Calculated properties

| formula | system | method | remark | ICOHP(H-Si), mean for added H bonded to 1 Si [eV] | mean BO(H–Si) by ICOBI, added H bonded to 1 Si |
|---|---|---|---|---|---|
| initially bare Si(111), with adatoms and rest atoms (2×2), after adsorbing 2.0 HF per nm² | 1.53 nm² cell | r2SCAN+rVV10 | a rebuilt layer, which a real surface needn't reach; from a provisional projection | -5.96 | 0.94 |